Simulation summary

cubic NiCoFe2 [Fm-3m] by rVV10 (remark: doubtful: it includes the strain energy of another functional's geometry) => heat of formation 0.05 eV/atom
MoSi2-type AlAu2, ε_[001] = -2%, uniaxial by revPBE => DOS within ~0.2 eV of EF 0.250 states/eV per atom, ⟨vF⟩ 11.33 10⁵ m/s